Bi2TeSe (P3m1), +1% uniaxial strain along [11-20] by GFN1-xTB (tight binding) => cell volume per atom 28.8 A^3/atom
w-BN by rev-vdW-DF2 => crystallographic density Dx 3.470 g/cm^3, average nearest-neighbour interatomic distance 1.565 Å, a 2.550 Å, lattice constant c 4.219 Å, shortest distance between boron and a neighbouring atom 1.565 Å [expt.: density = 3.48 g/cm³ (wurtzite, 300 K), a = 2.55 Å (wurtzite, 300 K)]
InGaN2 (Cm) by DFT-PBE => me* 0.05 m₀
TaVO5 (Pmn2_1), +3% biaxial strain in the (100) plane by PBEsol0 => calculated Eg 4.00 eV